Simulation summary

1. orthorhombic perovskite-structured SrHfO3(001)/Mg(0001) interface: r²SCAN+rVV10 with HSE06 band edges Schottky barrier height for electrons 1.05 eV
2. Ta-terminated ε-Fe2N-structured Ta2N(10−11)/W(110) interface: r²SCAN+rVV10 work of separation 5.07 J/m2, work of adhesion (limited to the metal's work of cohesion) 5.07 J/m2, Young–Dupré contact angle 72.8 degrees, film–substrate separation 1.92 Å
3. film of bcc Na(100) on B27-TiB(101), fit 3: r²SCAN+rVV10 work of separation 1.21 J/m2, shortest interatomic distance across the interface 2.54 Å, V_CPD -1.31 eV
4. P4/nmm BiOF(001) on F-43m BeS(110): r²SCAN+rVV10 with HSE06 band edges band offset VBM(BiOF) − VBM(BeS) -2.32 eV, band offset CBM(BiOF) − CBM(BeS) -2.19 eV